Sc4CuGaAl2 (R-3m) | DFT-r2SCAN | R at λ = 450 nm 48 % | R at λ = 550 nm 54 % | R at λ = 633 nm 56 % | R at λ = 650 nm 56 %
Cu$_{5}$Pd$_{6}$Te (Immm, orthorhombic) | DFT-r2SCAN | shortest Pd–Cu distance 2.54 angstrom | shortest Pd–Te distance 2.67 angstrom
Rh$_{4}$La$_{4}$O$_{11}$ (Pm, monoclinic) | r2SCAN+SOC | band gap E$_{g}$ including spin-orbit coupling (r2SCAN) 0.24 eV
Nb$_{4}$BaO$_{11}$ (P6$_{3}$22, hexagonal) | DFT-r2SCAN | density 5.25 g/cm^3
AuAg$_{2}$Ba$_{3}$ (Cmmm, orthorhombic) | DFT-r2SCAN | mean imaginary dielectric constant ε₂ due to interband transitions at wavelengths of 800 to 2500 nm 4.2
V$_{2}$Ba$_{3}$Li$_{2}$O$_{7}$Cl$_{4}$ (C2/m, monoclinic) | DFT-r2SCAN | n-type DOS effective mass 5.9 m_0 | 300 K effective density of conduction-band states N$_{C}$ 3.6e+20 per cm³ | energy separation to the next conduction band 0.02 eV | m$_{h}$ 37 m_0 | DOS effective mass m*$_{DOS}$ (holes) 14 m_0 | N$_{v}$ at 300 K 1.4e+21 per cm³
MnF4 (P21/c) | r2SCAN+U+rVV10 | effective mass of electrons in the layer plane 23 m_0 | n-type DOS effective mass 16 m_0 | 300 K effective density of conduction-band states N$_{C}$ 1.6e+21 per cm³ | ΔE to next CB (same spin) 0.00 eV | m$_{h}$ 37 m_0 | hole effective mass parallel to the layers 37 m_0
KCdBr2F (P21/m) | r2SCAN+SOC | energy separation of the spin-split valence bands 0.00 meV | valence-band spin-splitting coefficient α 0.00 eV Å | spin splitting of the conduction band 0.00 meV | conduction band spin splitting parameter α$_{c}$ 0.00 eV Å
CrScAsO$_{6}$ (P4$_{2}$nm, tetragonal) | r2SCAN+SOC | magnetic anisotropy energy density 0.061 MJ/m³ | anisotropy energy E$_{ani}$ 0.035 meV per magnetic atom | spin magnetization 0.26 T
NpLi$_{2}$K$_{2}$O$_{4}$ (C2/m, monoclinic) | r2SCAN shifted to the HSE06 gap | zero-frequency electronic refractive index 1.76 | electronic part of the relative permittivity (ε$_{el}$) 3.11 | RI at 589 nm 1.79 | long-wavelength Δn 0.082 | birefringence at 589 nm 0.092 | Abbe number 41
Ag6SiO4(SeO4) (I41/amd) | DFT-r2SCAN | Ag 4d partial density of states at the Fermi level per eV per Ag atom 0.020 | Si 3p partial density of states at the Fermi level per eV per Si atom 0.00 | Se 4p partial density of states at the Fermi level per eV per Se atom 0.00 | O 2p partial density of states at the Fermi level per eV per O atom 0.014
Tm2CdGe2 (P4/mbm) | DFT-r2SCAN | L* 75 | CIE a* -1 | color parameter b* -2 | colour coordinate C* (CIELAB) 2
PrNa$_{3}$Cl$_{6}$ (R3, rhombohedral) | r2SCAN+rVV10 | m$_{e}$* in the ab plane 3.5 m_0 | electron effective mass along [001] 10 m_0
Li2Cu2O(SO4)2 (P42/m) | r2SCAN+U | absolute value of eQV_zz/h at the sulfur nucleus 1.37 MHz | highest S NQR frequency 0.777 MHz
BaYGa3O7 (Cmm2) | DFT-r2SCAN | mean Bader atomic volume of barium 24.0 Å³ | mean Bader atomic volume of yttrium 13.3 Å³ | mean Bader atomic volume of gallium 8.9 Å³ | mean Bader atomic volume of oxygen 15.5 Å³
Zn$_{12}$Cu$_{5}$Zr$_{2}$ (R-3m, rhombohedral) | DFT-r2SCAN | Fermi-level density of states 0.36 per eV per atom
NpPt$_{3}$Rb$_{2}$O$_{12}$ (R-3m, rhombohedral) | DFT-r2SCAN | calculated band gap with SOC 0.00 eV
SnSe (tin monoselenide) (R3m, rhombohedral), Sn-119 Mossbauer data | r2SCAN+rVV10 | isomer shift (IS) at the Sn site relative to CaSnO$_{3}$ or SnO$_{2}$ 3.65 mm/s | electric quadrupole splitting at the tin nucleus 0.06 mm/s | electric field gradient V$_{zz}$ at Sn -0.72 ×10²¹ V/m² | Sn quadrupolar asymmetry parameter η$_{Q}$ 0.00
CuRhNiTa (I-4m2, tetragonal) | DFT-r2SCAN | L* 79 | CIE a* -2 | color parameter b* 1 | colour coordinate C* (CIELAB) 2
NbTi$_{2}$Ge (P4/mmm, tetragonal) | DFT-r2SCAN | shortest Ti–Ge distance 2.76 angstrom | shortest Ti–Nb distance 2.81 angstrom
CaAc2VO6 (P21/c) | r2SCAN+U | magnetization M 0.00 Bohr magnetons per atom
Al$_{3}$CuNb$_{3}$Si$_{2}$ (P-62m, hexagonal) | DFT-r2SCAN | resistivity–mean free path product along the worst axis 20.4 ×10⁻¹⁶ Ω m²
Zn$_{3}$Pd$_{12}$Cr (P4/mmm, tetragonal) | DFT-r2SCAN | mean atomic volume 14.6 Å^3/atom
SnNb$_{2}$Ti$_{3}$ (Cmmm, orthorhombic) | DFT-r2SCAN | calculated band gap with SOC 0.00 eV